Computed values

formula	symmetry	case	theory	mean NN distance [Å]	film thickness (nucleus to nucleus) [Å]	min. internuclear distance [Å]
(100)-oriented CaIrSn3 surface	I4mm, no. 107	9.5 Å film	DFT-r2SCAN	2.737	7.872	2.537